DFT results

transition-state theory on HSE06-D3(BJ)//r2SCAN+rVV10 run on amorphous SiO2 with 4.1 OH/nm², Mo(CO)6 adsorbed on a full inhibitor layer of methanesulfonic acid (bound by MeSO3H + OH* → CH3SO3* + H2O; 3.4 per nm²), less one molecule per cell,, supercell area 1.45 nm², p_gas = 10 Pa (remark: not checked against measurements; one patch of a glass that a learned potential made; the slab has a lower form; with estimated vibrations) finished: log10 θeq of the intact molecule at 250 °C, neglecting reactions = -4.1